| formula | space group | case | functional | remark | result |
|---|---|---|---|---|---|
| C-type yttrium sesquioxide | - | Y-site Zn (Zn<sub>Y</sub>), charge +2, spin 3/2, on the Y site with 6 O at a mean 2.28 Å, about C3 symmetry, nucleus: Y with 6 O at 2.22 to 2.33 Å, 2.3 Å from the atom with the most spin, mean of 3 alike | HSE06 | a lower, rearranged state exists; the ground state is unsure; the isotropic part lacks core polarization | principal ⁸⁹Y hyperfine value (smallest in size) 1.73 MHz; principal ⁸⁹Y hyperfine value (middle in size) 2.32 MHz; principal ⁸⁹Y hyperfine value (largest in size) 2.42 MHz |
| orthorhombic dinickel silicide (Ni<sub>2</sub>Si) | #62 | random distribution of Cl on the Si sublattice, 19% of Si sites, equivalent to 6.2 per 100 total lattice sites | PBEsol | many defects may have changed form on relaxing | root-mean-square displacement of the atoms from their lattice sites 0.26 Å; largest principal strain against the perfect crystal at equal volume (in any cell, uncertain by up to 2 points) 3.0 % |
| reaction Ir(CH2CHCHCH2)(Cp)* → Ir(CH2CHCHCH2)* + (Cp)* on Ir(211) precovered with 7.7 NH per nm² | - | A = 1.82 nm² | rev-vdW-DF2 | this method missed its lab check on clean surfaces' barriers | activation barrier from the adsorbed reactant 1.16 eV |
| monolayer H-MoTe2 on a polar monolayer of CuGaP2Se6 | - | √3×√3 on 1×1 cells, rotated by 30°, the polar layer strained to fit, the polar layer's dipole away from H-MoTe2, which lies on its side without the Cu | HSE06-D3(BJ) on r2SCAN+rVV10 geometries | not checked against measurements; the polarity is only the starting one, as the polar layer doesn't keep both | electrostatic potential step (vacuum above minus below) -0.047 V |